Calculated properties

Crystal; Case; Theory; Remark; Result
the reaction MoCl4* + Zn* → MoCl3* + ZnCl* on Mo(110); -; harmonic transition-state theory on RPBE//rev-vdW-DF2; only an estimate, as no saddle converged; "log10 of the forward rate constant in site⁻¹ s⁻¹ at 200 °C and unit coverages 6.0; log10 of the forward rate constant in site⁻¹ s⁻¹ at 300 °C and unit coverages 7.4; log10 of the forward rate constant in site⁻¹ s⁻¹ at 400 °C and unit coverages 8.4; log10 of the backward rate constant in site⁻¹ s⁻¹ at 300 °C and unit coverages 11.7"
reaction of adsorbed MoCl5 with adsorbed Si to form adsorbed MoCl4 and adsorbed SiCl on the Si-terminated (110) facet of Mo3Si; -; harmonic transition-state theory on rev-vdW-DF2; "this method missed its lab check on barriers; a lower path, on which other bonds change too, may exist"; "log10 of the forward rate constant in site⁻¹ s⁻¹ at 200 °C and unit coverages 5.8; log10 of the forward rate constant in site⁻¹ s⁻¹ at 300 °C and unit coverages 7.0; log10 of the forward rate constant in site⁻¹ s⁻¹ at 400 °C and unit coverages 7.9; log10 of the backward rate constant in site⁻¹ s⁻¹ at 300 °C and unit coverages 4.2"
the reaction SiBrCl2* → SiCl2* + Br* on Si-terminated C54-TiSi2(111); -; harmonic transition-state theory on r2SCAN+rVV10//rev-vdW-DF2; the same calculation in rev-vdW-DF2 missed its lab check on barriers; "lg(k_fwd/s⁻¹) at 200 °C 11.2; lg(k_fwd/s⁻¹) at 300 °C 11.4; lg(k_fwd/s⁻¹) at 400 °C 11.6; log10 of the backward rate constant in site⁻¹ s⁻¹ at 300 °C and unit coverages 10.5"
the reaction CCCHCHO* → CHCHCC* + O* on Cu(111); -; harmonic transition-state theory on r2SCAN+rVV10//rev-vdW-DF2; the same calculation in rev-vdW-DF2 missed its lab check on barriers; "lg(k_fwd/s⁻¹) at 200 °C -6.1; lg(k_fwd/s⁻¹) at 300 °C -2.9; lg(k_fwd/s⁻¹) at 400 °C -0.7; log10 of the backward rate constant in site⁻¹ s⁻¹ at 300 °C and unit coverages 3.1"
splitting of CH2CCO* into co-products CH2C* and CO* on the (111) face of rhodium; -; harmonic transition-state theory on optB88-vdW//rev-vdW-DF2; the same calculation in rev-vdW-DF2 missed its lab check on barriers; "lg(k_fwd/s⁻¹) at 200 °C 11.0; lg(k_fwd/s⁻¹) at 300 °C 11.4; lg(k_fwd/s⁻¹) at 400 °C 11.6; log10 of the backward rate constant in site⁻¹ s⁻¹ at 300 °C and unit coverages 0.9; log10 of the probability of reaction per surface impingement from the gas at 300 °C 0.0"
the reaction Ru(CF3C(O)CC(CF3)O)(hfac)(CO)2* → Ru(hfac)(CO)2* + CF3C(O)CC(CF3)O* on Ru(0001); hfac: hexafluoroacetylacetonate; harmonic transition-state theory on RPBE//rev-vdW-DF2; close to its periodic image, so may depend on the cell's size; "lg(k_fwd/s⁻¹) at 200 °C 5.0; lg(k_fwd/s⁻¹) at 300 °C 6.3; lg(k_fwd/s⁻¹) at 400 °C 7.3; log10 of the backward rate constant in site⁻¹ s⁻¹ at 300 °C and unit coverages -2.0"
reaction chain-C6* → 2 CCC* on Ni/Si-terminated NiSi(111); chain-C6: a chain of bare carbon atoms; harmonic transition-state theory on rev-vdW-DF2; "this method missed its lab check on barriers; the surface itself rearranges; the barrier may be too low, as DFT didn't follow the whole path"; "lg(k_fwd/s⁻¹) at 200 °C -2.7; lg(k_fwd/s⁻¹) at 300 °C 0.2; lg(k_fwd/s⁻¹) at 400 °C 2.2; log10 of the backward rate constant in site⁻¹ s⁻¹ at 300 °C and unit coverages -6.1"
the reaction Al(C2H5)3Cl* + Rh(PF3)2* → Al(C2H5)2Cl* + Rh(C2H5)(PF3)2* on Al/Rh-terminated RhAl(110); -; harmonic transition-state theory on rev-vdW-DF2; "this method missed its lab check on barriers; only an estimate, as no saddle converged; further bonds break past the saddle"; "log10 of the forward rate constant in site⁻¹ s⁻¹ at 200 °C and unit coverages 1.3; log10 of the forward rate constant in site⁻¹ s⁻¹ at 300 °C and unit coverages 3.2; log10 of the forward rate constant in site⁻¹ s⁻¹ at 400 °C and unit coverages 4.6; log10 of the backward rate constant in site⁻¹ s⁻¹ at 300 °C and unit coverages 0.5"
Ru(C2H5)Cl(CO)3* + H* → RuCl(CO)3* + C2H6* on Al-terminated RuAl(100); -; harmonic transition-state theory on rev-vdW-DF2; "this method missed its lab check on barriers; a much lower path may exist"; "log10 of the forward rate constant in site⁻¹ s⁻¹ at 200 °C and unit coverages -4.6; log10 of the forward rate constant in site⁻¹ s⁻¹ at 300 °C and unit coverages -1.6; log10 of the forward rate constant in site⁻¹ s⁻¹ at 400 °C and unit coverages 0.5; log10 of the backward rate constant in site⁻¹ s⁻¹ at 300 °C and unit coverages -10.5"
elementary step CH2CC* + O* → CHCC* + OH* on Ir(211); -; harmonic transition-state theory on rev-vdW-DF2; this method missed its lab check on barriers; "log10 of the forward rate constant in site⁻¹ s⁻¹ at 200 °C and unit coverages -7.2; log10 of the forward rate constant in site⁻¹ s⁻¹ at 300 °C and unit coverages -3.6; log10 of the forward rate constant in site⁻¹ s⁻¹ at 400 °C and unit coverages -1.1; log10 of the backward rate constant in site⁻¹ s⁻¹ at 300 °C and unit coverages 0.9"
bond cleavage in MoO(NH3)Cl3* yielding MoO(NH2)Cl3* and H* on the Mo/N-terminated (001) facet of β-phase Mo2N; -; harmonic transition-state theory on RPBE//rev-vdW-DF2; -; "lg(k_fwd/s⁻¹) at 200 °C -1.3; lg(k_fwd/s⁻¹) at 300 °C 1.1; lg(k_fwd/s⁻¹) at 400 °C 2.8; log10 of the backward rate constant in site⁻¹ s⁻¹ at 300 °C and unit coverages -0.5"
the reaction Al(Me-amd)(C2H5)* → Al(C2H5)* + Me-amd* on Al/Co-terminated CoAl(110); Me-amd: N,N'-dimethylacetamidinate; harmonic transition-state theory on RPBE//rev-vdW-DF2; -; "lg(k_fwd/s⁻¹) at 200 °C 8.7; lg(k_fwd/s⁻¹) at 300 °C 9.2; lg(k_fwd/s⁻¹) at 400 °C 9.6; log10 of the backward rate constant in site⁻¹ s⁻¹ at 300 °C and unit coverages 6.9"
dissociation of adsorbed C2H6 into 2 adsorbed CH3 on the Si-terminated CoSi2(111) surface; -; harmonic transition-state theory on r2SCAN+rVV10//rev-vdW-DF2; "the same calculation in rev-vdW-DF2 missed its lab check on barriers; only an estimate, as no saddle converged"; "lg(k_fwd/s⁻¹) at 200 °C -12.2; lg(k_fwd/s⁻¹) at 300 °C -7.9; lg(k_fwd/s⁻¹) at 400 °C -4.8; log10 of the backward rate constant in site⁻¹ s⁻¹ at 300 °C and unit coverages -11.9; log10 of the probability of reaction per surface impingement from the gas at 300 °C -20.1"
elementary step Al(N(CH3)2)(acac)_ad → Al(acac)_ad + N(CH3)2_ad on the Al/Ir-terminated (110) face of IrAl; acac: acetylacetonate; harmonic transition-state theory on optB88-vdW//rev-vdW-DF2; the same calculation in rev-vdW-DF2 missed its lab check on barriers; "lg(k_fwd/s⁻¹) at 200 °C -0.4; lg(k_fwd/s⁻¹) at 300 °C 1.8; lg(k_fwd/s⁻¹) at 400 °C 3.4; log10 of the backward rate constant in site⁻¹ s⁻¹ at 300 °C and unit coverages 7.4"
the reaction SiHI* → SiH* + I* on Ru/Si-terminated CsCl-type RuSi(110); -; harmonic transition-state theory on r2SCAN+rVV10//rev-vdW-DF2; "the same calculation in rev-vdW-DF2 missed its lab check on barriers; the saddle is mainly another motion than the bond's breaking"; "lg(k_fwd/s⁻¹) at 200 °C 11.9; lg(k_fwd/s⁻¹) at 300 °C 12.0; lg(k_fwd/s⁻¹) at 400 °C 12.0; log10 of the backward rate constant in site⁻¹ s⁻¹ at 300 °C and unit coverages 9.0"
H2O* + I* → HI* + OH* on Al-terminated θ-CuAl2(001); -; harmonic transition-state theory on r2SCAN+rVV10//rev-vdW-DF2; the same calculation in rev-vdW-DF2 missed its lab check on barriers; "log10 of the forward rate constant in site⁻¹ s⁻¹ at 200 °C and unit coverages 5.7; log10 of the forward rate constant in site⁻¹ s⁻¹ at 300 °C and unit coverages 6.8; log10 of the forward rate constant in site⁻¹ s⁻¹ at 400 °C and unit coverages 7.6; log10 of the backward rate constant in site⁻¹ s⁻¹ at 300 °C and unit coverages 10.4"